Formula  Case  Method  Shortest bond length from Ti to the ligand's carbonyl O [Å]  Longest bond length from Ti to the ligand's carbonyl O [Å]  d_min(Ti–OH) [Å]  d_max(Ti–OH) [Å]  Ti–O(H2O) bond length [Å]
[Ti(C₅H₇O₂)(OH)₃(H₂O)] in aqueous solution  distorted octahedral, singlet, ligand bound by 2 carbonyl O; ligand, in any protonation state: acetylacetonate  B3LYP-D4/C-PCM with no outer waters  2.041  2.049  1.838  1.861  2.335